{"formula": "ZrHfO4", "sg": "Pc", "case": "fluorine on the oxygen site, O site, 1 Hf + 2 Zr neighbours at a mean 2.11 Å, net moment 0 μB at charge +1 and 1 μB at charge 0, metastable form at charge +1", "xc": "DD-r²SCAN", "remark": "such values missed their lab check", "relaxation energy (charge +1, from the geometry of charge 0) [eV]": 1.04, "Huang Rhys factor (charge +1, from the geometry of charge 0)": 21, "effective phonon energy (charge +1, along the +1/0 configuration coordinate) [meV]": 43, "effective phonon energy (charge 0, along the +1/0 configuration coordinate) [meV]": 39}
{"formula": "4H-SiC", "case": "carbon-on-silicon antisite defect neighboring a vacancy on the silicon sublattice, first defect on the hexagonal (h) and second on the cubic (k) Si site, net magnetic moment 2 μB when the charge is -2 and 1 μB when it is -3", "xc": "HISS", "remark": "the spin is unsure; such values missed their lab check", "relaxation energy (charge -2, from the geometry of charge -3) [eV]": 0.43, "Huang Rhys factor (charge -2, from the geometry of charge -3)": 5.6, "effective phonon energy (charge -2, along the -2/-3 configuration coordinate) [meV]": 70, "relaxation energy (charge -3, from the geometry of charge -2) [eV]": 0.44, "Huang Rhys factor (charge -3, from the geometry of charge -2)": 5.6, "effective phonon energy (charge -3, along the -2/-3 configuration coordinate) [meV]": 74}
{"formula": "hexagonal La2O3", "case": "silicon on the lanthanum site, spin-polarized, total moment 1 μB at charge state 0 and 0 μB at charge state -1, not the lowest-energy structure but a metastable one at charge state -1", "xc": "r²SCAN", "remark": "one charge is never the lowest (negative U); depends on the cell's size; from an extrapolated curve; such values missed their lab check", "relaxation energy (charge -1, from the geometry of charge 0) [eV]": 0.58, "Huang Rhys factor (charge -1, from the geometry of charge 0)": 18}
{"formula": "rutile SnO2", "sg": "P42/mnm", "case": "C on O's site, net spin 1 μB at charge +3 and 0 μB at charge +2", "xc": "r²SCAN", "remark": "it has rearranged away from the named sites; the same atoms are lower as another defect; such values missed their lab check", "relaxation energy (charge +3, from the geometry of charge +2) [eV]": 1.95}
{"formula": "alpha-Al2O3", "sg": "R-3c", "case": "interstitial P", "xc": "r²SCAN with HSE06 band edges", "remark": "a lower state may be missing; an unsure finite-size correction", "relaxation energy (electron capture at charge +4) [eV]": 2.06, "mean phonon energy (electron capture at charge +4) [meV]": 93, "lower bound on the Huang Rhys factor (electron capture at charge +4)": 22.2, "classical barrier to nonradiative capture (electron capture at charge +4) [eV]": 1.70}
{"formula": "cubic diamond (C)", "case": "magnesium at a substitutional site, net magnetization 1 μB (q = -1), 0 μB (q = -2)", "xc": "r²SCAN", "remark": "from an extrapolated curve; such values missed their lab check", "relaxation energy (charge -1, from the geometry of charge -2) [eV]": 0.04, "Huang Rhys factor (charge -1, from the geometry of charge -2)": 0.43}
{"formula": "antiferrodistortive TiSrO3", "case": "iridium on the titanium site, net magnetization 3 μB (q = +2), 2 μB (q = +1)", "xc": "r²SCAN", "remark": "depends on the cell's size; may include a distortion of the host itself; such values missed their lab check", "relaxation energy (charge +2, from the geometry of charge +1) [eV]": 0.74, "Huang Rhys factor (charge +2, from the geometry of charge +1)": 15, "effective phonon energy (charge +2, along the +2/+1 configuration coordinate) [meV]": 38, "relaxation energy (charge +1, from the geometry of charge +2) [eV]": 0.75, "Huang Rhys factor (charge +1, from the geometry of charge +2)": 14, "effective phonon energy (charge +1, along the +2/+1 configuration coordinate) [meV]": 40}
{"formula": "wurtzite AlN", "case": "sodium on the aluminum site, net magnetization 1 μB (q = -1), 0 μB (q = -2)", "xc": "r²SCAN", "remark": "such values missed their lab check", "relaxation energy (charge -1, from the geometry of charge -2) [eV]": 0.39, "Huang Rhys factor (charge -1, from the geometry of charge -2)": 5.5, "effective phonon energy (charge -1, along the -1/-2 configuration coordinate) [meV]": 49, "relaxation energy (charge -2, from the geometry of charge -1) [eV]": 0.61, "Huang Rhys factor (charge -2, from the geometry of charge -1)": 8.3, "effective phonon energy (charge -2, along the -1/-2 configuration coordinate) [meV]": 63}
{"formula": "β-Si3N4", "sg": "P63/m", "case": "Al on Si's site next to C on Si's site, net spin 2 μB at charge +1 and 1 μB at charge 0", "xc": "DD-r²SCAN", "remark": "the same atoms are lower as another defect; from an extrapolated curve; such values missed their lab check", "relaxation energy (charge +1, from the geometry of charge 0) [eV]": 0.88, "Huang Rhys factor (charge +1, from the geometry of charge 0)": 15}
{"formula": "alpha-quartz SiO2", "case": "aluminum on the silicon site neighboring carbon on the silicon site, net magnetization 2 μB (q = +1), 1 μB (q = 0)", "xc": "HSE", "remark": "from an extrapolated curve; such values missed their lab check", "relaxation energy (charge +1, from the geometry of charge 0) [eV]": 0.83, "Huang Rhys factor (charge +1, from the geometry of charge 0)": 18}
{"formula": "baddeleyite-type HfO2", "case": "niobium on the hafnium site neighboring silicon on the hafnium site, net magnetization 0 μB (q = +1), 1 μB (q = 0)", "xc": "r²SCAN", "remark": "such values missed their lab check", "relaxation energy (charge +1, from the geometry of charge 0) [eV]": 0.83, "Huang Rhys factor (charge +1, from the geometry of charge 0)": 14, "effective phonon energy (charge +1, along the +1/0 configuration coordinate) [meV]": 50, "relaxation energy (charge 0, from the geometry of charge +1) [eV]": 0.80, "Huang Rhys factor (charge 0, from the geometry of charge +1)": 14, "effective phonon energy (charge 0, along the +1/0 configuration coordinate) [meV]": 48}
{"formula": "c-BAs", "case": "bismuth on the boron site, net magnetization 1 μB (q = +1), 0 μB (q = 0)", "xc": "DD-r²SCAN", "remark": "such values missed their lab check", "relaxation energy (charge +1, from the geometry of charge 0) [eV]": 0.21, "Huang Rhys factor (charge +1, from the geometry of charge 0)": 22, "effective phonon energy (charge +1, along the +1/0 configuration coordinate) [meV]": 10, "relaxation energy (charge 0, from the geometry of charge +1) [eV]": 0.08, "Huang Rhys factor (charge 0, from the geometry of charge +1)": 9.6, "effective phonon energy (charge 0, along the +1/0 configuration coordinate) [meV]": 9}
{"formula": "zinc-blende GaAs", "case": "arsenic-on-gallium antisite defect neighboring a vacancy on the gallium sublattice, net magnetization 0 μB (q = -1), 1 μB (q = -2)", "xc": "DD-r²SCAN", "remark": "such values missed their lab check", "relaxation energy (charge -1, from the geometry of charge -2) [eV]": 0.17, "Huang Rhys factor (charge -1, from the geometry of charge -2)": 9.5, "effective phonon energy (charge -1, along the -1/-2 configuration coordinate) [meV]": 17, "relaxation energy (charge -2, from the geometry of charge -1) [eV]": 0.16, "Huang Rhys factor (charge -2, from the geometry of charge -1)": 9.4, "effective phonon energy (charge -2, along the -1/-2 configuration coordinate) [meV]": 16}
{"formula": "wurtzite GaN", "sg": "P63mc", "case": "As on N's site next to interstitial N, net spin 0 μB at charge +3 and 1 μB at charge +2", "xc": "DD-r²SCAN", "remark": "it has rearranged away from the named sites; one charge is never the lowest (negative U); from an extrapolated curve; such values missed their lab check", "relaxation energy (charge +2, from the geometry of charge +3) [eV]": 1.96}
{"formula": "monoclinic ZrO2", "case": "selenium on the oxygen site, O site with 3 Zr ligands, mean bond length 2.09 Å, net spin moment 0 μB when the charge is +8 and 1 μB when it is +7", "xc": "DD-r²SCAN", "remark": "it has rearranged away from the named sites; one charge is never the lowest (negative U); an unsure charge correction; such values missed their lab check", "relaxation energy (charge +8, from the geometry of charge +7) [eV]": 2.10, "Huang Rhys factor (charge +8, from the geometry of charge +7)": 53, "effective phonon energy (charge +8, along the +8/+7 configuration coordinate) [meV]": 37, "relaxation energy (charge +7, from the geometry of charge +8) [eV]": 2.21, "Huang Rhys factor (charge +7, from the geometry of charge +8)": 75, "effective phonon energy (charge +7, along the +8/+7 configuration coordinate) [meV]": 27}
{"formula": "diamond cubic Si", "sg": "Fd-3m", "case": "platinum at a substitutional site neighboring the fluorine interstitial, spin-polarized, total moment 1 μB at charge state 0 and 0 μB at charge state -1, not the lowest-energy structure but a metastable one at charge state -1", "xc": "r²SCAN", "remark": "one charge would lose its carrier to a band; such values missed their lab check", "relaxation energy (charge 0, from the geometry of charge -1) [eV]": 0.12, "Huang Rhys factor (charge 0, from the geometry of charge -1)": 7.6, "effective phonon energy (charge 0, along the 0/-1 configuration coordinate) [meV]": 16, "relaxation energy (charge -1, from the geometry of charge 0) [eV]": 0.10, "Huang Rhys factor (charge -1, from the geometry of charge 0)": 7.0, "effective phonon energy (charge -1, along the 0/-1 configuration coordinate) [meV]": 15}
{"formula": "wurtzite ZnO", "sg": "P63mc", "case": "vanadium on the zinc site, net magnetization 0 μB (q = +3), 1 μB (q = +2)", "xc": "HSE", "remark": "such values missed their lab check", "relaxation energy (charge +3, from the geometry of charge +2) [eV]": 1.07, "Huang Rhys factor (charge +3, from the geometry of charge +2)": 25, "effective phonon energy (charge +3, along the +3/+2 configuration coordinate) [meV]": 39, "relaxation energy (charge +2, from the geometry of charge +3) [eV]": 1.16, "Huang Rhys factor (charge +2, from the geometry of charge +3)": 27, "effective phonon energy (charge +2, along the +3/+2 configuration coordinate) [meV]": 39}
{"formula": "rhombohedral AlLaO3", "case": "nitrogen on the oxygen site, net magnetization 1 μB (q = 0), 0 μB (q = -1)", "xc": "r²SCAN", "remark": "such values missed their lab check", "relaxation energy (charge 0, from the geometry of charge -1) [eV]": 0.90, "Huang Rhys factor (charge 0, from the geometry of charge -1)": 24, "effective phonon energy (charge 0, along the 0/-1 configuration coordinate) [meV]": 30, "relaxation energy (charge -1, from the geometry of charge 0) [eV]": 1.00, "Huang Rhys factor (charge -1, from the geometry of charge 0)": 25, "effective phonon energy (charge -1, along the 0/-1 configuration coordinate) [meV]": 31}
{"formula": "zinc-blende GaP", "case": "silicon on the phosphorus site, net magnetization 1 μB (q = 0), 0 μB (q = -1)", "xc": "HISS", "remark": "from an extrapolated curve; such values missed their lab check", "relaxation energy (charge 0, from the geometry of charge -1) [eV]": 0.20, "Huang Rhys factor (charge 0, from the geometry of charge -1)": 8.8}
{"formula": "cubic Y2O3", "sg": "Ia-3", "case": "silicon on the yttrium site, Y site with 6 O ligands, mean bond length 2.28 Å, net spin moment 0 μB when the charge is -1 and 1 μB when it is -2, metastable geometry at charge -2", "xc": "HISS", "remark": "it has rearranged away from the named sites; from an extrapolated curve; such values missed their lab check", "relaxation energy (charge -2, from the geometry of charge -1) [eV]": 1.25, "Huang Rhys factor (charge -2, from the geometry of charge -1)": 33}
{"formula": "bixbyite In2O3", "case": "nitrogen on the oxygen site, net magnetization 1 μB (q = +2), 0 μB (q = +1)", "xc": "HSE", "remark": "one charge is never the lowest (negative U); such values missed their lab check", "relaxation energy (charge +2, from the geometry of charge +1) [eV]": 1.20, "Huang Rhys factor (charge +2, from the geometry of charge +1)": 36, "effective phonon energy (charge +2, along the +2/+1 configuration coordinate) [meV]": 30, "relaxation energy (charge +1, from the geometry of charge +2) [eV]": 1.33, "Huang Rhys factor (charge +1, from the geometry of charge +2)": 36, "effective phonon energy (charge +1, along the +2/+1 configuration coordinate) [meV]": 34}
{"formula": "β-Ga2O3", "sg": "C2/m", "case": "sulfur on the oxygen site neighboring a vacancy on the gallium sublattice, with the Ga site 4-coordinated by O (⟨d⟩ = 1.84 Å) and the O site 3-coordinated by Ga (⟨d⟩ = 1.91 Å), net spin moment 1 μ_B at q = -2, 0 μ_B at q = -3", "xc": "HISS", "remark": "one charge is never the lowest (negative U); such values missed their lab check", "relaxation energy (charge -2, from the geometry of charge -3) [eV]": 1.05, "Huang Rhys factor (charge -2, from the geometry of charge -3)": 26, "effective phonon energy (charge -2, along the -2/-3 configuration coordinate) [meV]": 34, "relaxation energy (charge -3, from the geometry of charge -2) [eV]": 1.06, "Huang Rhys factor (charge -3, from the geometry of charge -2)": 26, "effective phonon energy (charge -3, along the -2/-3 configuration coordinate) [meV]": 34}
{"formula": "tetragonal AlGaSb2", "sg": "P-4m2", "case": "rhodium on the aluminum site, ordered alloy", "xc": "r²SCAN+rVV10 with HSE06 band edges", "remark": "a lower state may be missing; unreliable, as a larger cell changes the relaxation energy greatly", "relaxation energy (electron capture at charge +1) [eV]": 0.21, "mean phonon energy (electron capture at charge +1) [meV]": 14}
{"formula": "wurtzite BeO", "case": "lithium on the beryllium site, net magnetization 1 μB (q = 0), 0 μB (q = -1)", "xc": "HISS", "remark": "from an extrapolated curve; such values missed their lab check", "relaxation energy (charge 0, from the geometry of charge -1) [eV]": 1.46, "Huang Rhys factor (charge 0, from the geometry of charge -1)": 16}
{"formula": "zinc-blende SiGe", "case": "vacancy on the germanium sublattice neighboring the oxygen interstitial, atomically ordered alloy, net magnetization 1 μB/cell (q = -1), 0 μB/cell (q = -2)", "xc": "DD-r²SCAN", "remark": "the same atoms are lower as another defect; such values missed their lab check", "relaxation energy (charge -1, from the geometry of charge -2) [eV]": 0.15, "Huang Rhys factor (charge -1, from the geometry of charge -2)": 9.8, "effective phonon energy (charge -1, along the -1/-2 configuration coordinate) [meV]": 15, "relaxation energy (charge -2, from the geometry of charge -1) [eV]": 0.15, "Huang Rhys factor (charge -2, from the geometry of charge -1)": 9.9, "effective phonon energy (charge -2, along the -1/-2 configuration coordinate) [meV]": 15}
{"formula": "zinc-blende ZnS", "case": "hydrogen interstitial, net magnetization 1 μB (q = 0), 0 μB (q = -1)", "xc": "r²SCAN", "remark": "one charge is never the lowest (negative U); such values missed their lab check", "relaxation energy (charge 0, from the geometry of charge -1) [eV]": 0.76, "Huang Rhys factor (charge 0, from the geometry of charge -1)": 47, "effective phonon energy (charge 0, along the 0/-1 configuration coordinate) [meV]": 15, "relaxation energy (charge -1, from the geometry of charge 0) [eV]": 0.93, "Huang Rhys factor (charge -1, from the geometry of charge 0)": 45, "effective phonon energy (charge -1, along the 0/-1 configuration coordinate) [meV]": 20}
{"formula": "diamond-cubic Ge", "case": "bismuth at a substitutional site neighboring the oxygen interstitial, net magnetization 1 μB (q = 0), 0 μB (q = -1)", "xc": "r²SCAN", "remark": "one charge is never the lowest (negative U); the pair isn't bound at some charges; such values missed their lab check", "relaxation energy (charge 0, from the geometry of charge -1) [eV]": 0.17, "Huang Rhys factor (charge 0, from the geometry of charge -1)": 21, "effective phonon energy (charge 0, along the 0/-1 configuration coordinate) [meV]": 8, "relaxation energy (charge -1, from the geometry of charge 0) [eV]": 0.37, "Huang Rhys factor (charge -1, from the geometry of charge 0)": 24, "effective phonon energy (charge -1, along the 0/-1 configuration coordinate) [meV]": 15}
{"formula": "rutile (TiO2)", "case": "vacancy on the titanium sublattice, net magnetization 1 μB (q = -3), 0 μB (q = -4)", "xc": "HISS", "remark": "one charge is never the lowest (negative U); depends on the cell's size; from an extrapolated curve; such values missed their lab check", "relaxation energy (charge -3, from the geometry of charge -4) [eV]": 1.69, "Huang Rhys factor (charge -3, from the geometry of charge -4)": 40}